DFT results

At the r2SCAN+U shifted to the HSE06 gap level, NiAuF₆ (C2/c, #15) shows a refractive index at 589 nm (at 38° from a) of 2.10, a refractive index at 589 nm (along b) of 2.19 and a refractive index at 589 nm (at 35° from c) of 2.51.

According to r2SCAN shifted to the HSE06 gap, Cd₂PdO₄ (Pbam, #55) has a refractive index at 589 nm (along a) of 2.76, a refractive index at 589 nm (along b) of 2.65 and a refractive index at 589 nm (along c) of 2.79.